Computed values

alpha-cristobalite SiO2 (101) surface carrying 4.9 × 10¹⁴ single silanols/cm², band of the symmetric C-H stretch of CH3 bonded to Si (3 modes per cell) at the reacting site before the step O-SiMe3* + MgCp2 → O-Mg(C5H5)* + Si(C5H5)Me3 (earlier: SiMe3(NMe2) binds at O-H and loses NMe2 as HNMe2), 1.6 nm² surface cell / PBEsol (remark: not checked against measurements; rough, from few k-points) / IIR per cell (in-plane, x + y): 6.9 km/mol